Simulation summary

Q: What does LDA give for the MoHfCN (11-20) surface in P3m1 (5.9 Å thick) (remark: doubtful: it includes the strain energy of another functional's geometry)?
A: The γ_surf is 3.2 J/m2.

Q: What does PBE give for the barium antimonate (11-20) surface in P-31m (5.4 Å thick)?
A: The γ_surf is 0.8 J/m2.